Calculated properties

With optB88-vdW//r²SCAN+rVV10, we obtain for the reaction OH* + imidazole → N2C3H3* + H2O on methylated a-SiO<sub>2</sub> slab modeling SiOCH, bearing 2.8 Si-CH<sub>3</sub> groups and 1.4 OH groups per nm² (supercell area of 1.45 nm²) (remark: r2SCAN+rVV10 missed its lab check on barriers; one patch of a glass that a learned potential made; the slab may have a lower form) a reaction barrier from the adsorbed state of 2.45 eV and a ΔE‡ relative to the separated reactants of 1.25 eV. Calculations on the reaction H* + H* → H2(g) (recombinative desorption) at neighbouring atoms of two dimers in one row (Si-H and Si-H) on H-terminated Si(001)-(2×1) under −1.5% biaxial strain (surface supercell of 2.29 nm²) with ωB97M-V//r²SCAN+rVV10 (remark: r2SCAN+rVV10 missed its lab check on barriers) yield an activation energy of 2.83 eV, a reverse reaction barrier relative to the adsorbed product state of 0.14 eV and an energetic span of the reaction path, desorption included (largest rise from any state to a later one) of 2.83 eV.